DFT results

Task: estimate the PBEsol result for the (100) surface plane of Sc₄SiSe₃ in #139 (5.4 Å thick film).
Answer: work function 3.6 eV

Q: What does r²SCAN give for a neutral yttrium-on-aluminum antisite (site 1 of 3) in LaY₂Al₉ in #12 (36-atom supercell)?
A: The density of states within about 0.4 eV of the Fermi level is 0.515 states/eV per atom.

Task: estimate the HSE06 result for the (100) surface plane of Sc₃CAs in #63 (7.1 Å thick film) (remark: doubtful: it includes the strain energy of another functional's geometry).
Answer: surface energy 1.7 J/m²

Q: What does r²SCAN give for a 2D sheet of Ta₂CrS₅Se in #8 (1-layer) (remark: doubtful)?
A: The work function is 5.8 eV.

Task: estimate the OFR2 result for platinum at the palladium position (site 3 of 3) in La₂Pd₄InSi₃ in #115 (1-in-16 replacement) (remark: doubtful: it includes the strain energy of another functional's geometry).
Answer: substitution energy -0.6 eV

Task: estimate the HISS result for YRuCo₂Ga₄ in #166.
Answer: density of states within about 0.4 eV of the Fermi level 0.314 states/eV per atom

Task: estimate the PET-OMat-S (machine-learned potential) result for the (11-20) surface of Ag3Al in P-6m2 (5.8 Å film).
Answer: surface energy 0.9 J/m²

Task: estimate the r²SCAN result for a neutral vacancy on the hafnium sublattice in HfS₂ in #227 (supercell size: 24 atoms, chemical potential limit: S-rich) (remark: doubtful: the cell, or its vacuum, may be too small for this result).
Answer: formation energy 3.0 eV